First-principles data

- Al2SiO5 with an amorphous structure, reaction Si-O + H2O → Si-OH + H-O of one molecule with one Si-O bond, at one 1.6 Å bond picked as typical, with the attacked Si bonded to 4 O, and the leaving O to 2 Si at an angle of 137° to the bond: transition-state theory on r²SCAN+rVV10 (remark: not checked against measurements; a learned potential made the glass; other bonds change too; may be several orders of magnitude too high; the search is unsure in glasses with a metal; includes the molecule's move from another atom, where it may react more easily; rough, as the saddle's unstable mode wasn't resolved; the attacked bond doesn't fully break; a higher saddle may lie on the way; no tunnelling or back reaction) log10(k/s⁻¹) at 25 °C, with the molecule already next to the bond -25.1
- bimolecular surface step from Al(CH3CH(CH2)CH3)2* + TaI5* to Al(CH3CH(CH2)CH3)2I* + TaI4* on Al3Ta(110) terminated by Al atoms: rev-vdW-DF2 (remark: this method missed its lab check; close to its periodic image, so may depend on the cell's size; a lower minimum lies just before the saddle; the top lies below the separated reactants or products) reaction barrier referenced to the separately adsorbed reactants -0.19 eV
- gas-phase ion-pair formation e⁻ + Mg(NH2)(OiPr) → Mg(OiPr)⁺ (rearranged) + NH2⁻ + e⁻: ωB97M-V//ωB97X-D3(BJ) (remark: not checked against measurements) thermochemical threshold at 0 K 9.97 eV
- decomposition of surface-bound WOCl3 to surface-bound WOCl2 and chlorine adatom on W(110): harmonic transition-state theory on rev-vdW-DF2 (remark: this method missed its lab check on barriers; further bonds break past the saddle) log10 of the forward rate constant in s⁻¹ at 200 °C 10.4, log10 of the forward rate constant in s⁻¹ at 300 °C 10.8, log10 of the forward rate constant in s⁻¹ at 400 °C 11.1, common logarithm of the rate constant of the back reaction in s⁻¹ per site, at 300 °C and unit coverages 7.3